{"formula": "amorphous In-Zn mixed oxide with a molar In-to-Zn ratio of 1:2", "case": "In atom (bonded to 6 O; to 5 O without the defect; 3.53 Å from the defect) at an O vacancy (charge +2; the missing O was bonded to 2 In and 2 Zn; nearest metals In at 2.2 Å, Zn at 2.3 Å, Zn at 2.4 Å, In at 2.6 Å and Zn at 3.4 Å)", "xc": "LAK on r2SCAN geometries", "remark": "such values missed their lab check, which had only other elements; a learned potential made the glass; includes a lasting rearrangement of the glass", "C_Q(¹¹⁵In) [MHz]": 228}
{"formula": "amorphous InGaZnO4", "case": "Ga atom (bonded to 5 O; 3.90 Å from the defect) at an O vacancy (charge 0; the missing O was bonded to 2 In, 1 Ga and 1 Zn; nearest metals Ga at 1.4 Å, In at 2.0 Å, Zn at 2.5 Å, In at 2.7 Å and Zn at 3.2 Å)", "xc": "r²SCAN", "remark": "not checked against measurements; a learned potential made the glass; with the core hole its sign may differ", "initial-state ΔBE(Ga 1s) vs. the Ga mean in the defect-free film [eV]": 0.07, "initial-state gallium 1s core-electron binding energy minus that of the same atom without the defect [eV]": -0.06}
{"formula": "reaction Ni(dmap)2(g) + Si2H6(g) → NiSi2(s) + 2 CH3N(CH3)CH2C(CH3)O(g) + 4 H2(g)", "case": "dmap: 1-dimethylamino-2-propoxide", "xc": "optB88-vdW//rev-vdW-DF2", "remark": "this method missed its lab check, putting depositions too far uphill", "electronic energy change of the reaction, ΔE [eV]": -0.12, "reaction free energy at 200 °C with each gas at 1 bar [eV]": -3.35, "reaction free energy at 300 °C with each gas at 1 bar [eV]": -3.93, "reaction free energy at 400 °C with each gas at 1 bar [eV]": -4.52}
{"formula": "β-Si3N4", "case": "arsenic replacing silicon (AsSi), charge -1, As relaxed off the site, like an interstitial beside a vacancy", "xc": "PBEsol", "remark": "its small supercell probably lowers the symmetry", "interatomic distance between As and the closest of the nitrogen atoms neighboring it or its unrelaxed position [Å]": 1.88, "As–N stretching force constant for the nearest N among the neighbors of As and of its initial site [eV/Å²]": 11.6, "arsenic–nitrogen separation (2nd–3rd closest N atoms neighbouring As or its initial position) [Å]": 1.92, "As–N stretching force constant for the 2nd to 3rd nearest N atoms among the neighbors of As and of its initial site [eV/Å²]": 10.0, "d(As–N) for the 4th closest N atom among the neighbours of As and of its initial site [Å]": 3.34, "stretching constant k(As–N) for the 4th nearest N among atoms neighboring As or its starting site [eV/Å²]": -0.7}
{"formula": "RuCp2 adsorbed on amorphous Al2O3 with 7.2 OH per nm²", "case": "coverage 0.90 per nm², intact", "xc": "rev-vdW-DF2//r2SCAN+rVV10", "remark": "not checked against measurements; one small patch, and a learned potential made the glass; the surface is metastable, as it has a lower form", "adsorption energy (negative if bound) [eV]": -0.75}
{"formula": "one K atom on free-standing monolayer h-BN with a single B vacancy", "xc": "r2SCAN+rVV10", "remark": "this method missed its lab check", "adsorption energy at the most stable site, relative to the isolated atom (positive = bound) [eV]": 4.22, "saddle-point energy for passing through, measured from the free-atom limit [eV]": 1.50, "energy at the most stable site relative to bulk K [eV]": -3.30, "E_f of the penetration transition state (μ_K = bulk K) [eV]": 2.42, "relative energy of the deepest site (zero: adatom on pristine sheet) [eV]": -4.03, "transition-state energy for passing through the sheet, relative to an adatom on the pristine sheet [eV]": 1.69}
{"formula": "antiperovskite InLa3N", "case": "r2SCAN structure", "xc": "r²SCAN", "remark": "without dispersion, so weakly bound layers or chains may lie too far apart", "ballistic conductance per unit area across the (001) plane [×10¹⁵ S/m²]": 0.285, "ballistic conductance per unit area across the (110) plane [×10¹⁵ S/m²]": 0.304, "ballistic conductance per unit area across the (111) plane [×10¹⁵ S/m²]": 0.314}
{"formula": "gaseous AlBr3(CO)⁺", "case": "doublet, cation of: tribromo(carbonyl)aluminium", "xc": "ωB97X-D3(BJ)", "net Hirshfeld charge on the Al atom [e]": 0.45, "least positive Hirshfeld charge at a single Br center [e]": -0.04, "Hirshfeld charge of the most positive bromine atom [e]": 0.14, "Hirshfeld charge on the CO ligand [e]": 0.30, "Hirshfeld spin population on the Al atom": 0.01, "min. Hirshfeld spin on one Br atom": 0.00}